First-principles data

With r2SCAN+rVV10, we obtain for an ultrathin sheet of rhombohedral HfO3Sn in R-3 (layer number N = 1) a mean NN distance of 2.088 angstrom, a separation of the outermost nuclei along the surface normal of 4.417 angstrom and a lattice parameter a of 5.357 angstrom.
With r²SCAN, we obtain for the Cs2I6Sn double perovskite (111) surface (13.3 Å thin film) a mean NN distance of 3.149 angstrom, a film thickness measured between the outermost atomic centers of 10.16 angstrom and a minimum interatomic distance of 2.875 angstrom.
Calculations on a (001)-cut slab of MgO (thickness ≈ 8 Å, Cu substituted for the outermost Mg) with LDA yield a mean NN distance of 2.081 angstrom, a separation of the outermost nuclei along the surface normal of 6.346 angstrom and a minimum distance d_min from a substitution site to any atom in the rest of the slab of 2.081 angstrom.
Calculations on the (100) surface of Ag2NiSn in Pmn21 (4.6 Å film) with PBEsol yield a mean NN distance of 2.645 angstrom, a film thickness measured between the outermost atomic centers of 2.540 angstrom and a minimum interatomic distance of 2.603 angstrom.